| Crystal | Symmetry | Case | Theory | Remark | Result | expt. |
|---|---|---|---|---|---|---|
| ZrPb₂O₆ | C222, orthorhombic | - | DFT-PBE | doubtful | electron effective mass 1.83 mₑ | - |
| Sn₄C₃Ge | P4̄m2, tetragonal | - | DFT (LDA) | - | atomic volume 17.7 A^3/atom | - |
| cubic sodium tantalum oxide | Pm3̄m, cubic | under 4 GPa | DFT (LDA) | - | lattice parameter a 3.902 angstrom; calculated density 7.042 g/cm^3; mean NN distance 2.113 angstrom; shortest Ta–neighbor distance in the first coordination shell 1.951 angstrom; d_max from Ta to its first coordination shell 1.951 angstrom; volume change -1.730 % | NaTaO3 (E2_1 (perovskite type), Pm-3m) at ambient pressure: a = 3.89 Å (listed as cubic, diffraction); NaTaO3 (perovskite type, Pnma) at ambient pressure: density = 7.119 g/cm³ (X-ray cell volume) |
| ordered Ba₀.₅Ca₀.₅TiO₃ | P4/mmm, tetragonal | ε_biax = -0.75% in the (001) plane | rigid-ion Morse (force field) | - | ΔE vs. the undeformed cell 1.115 meV per atom; half-trace of the in-plane stress tensor (compression negative) -1.992 GPa | - |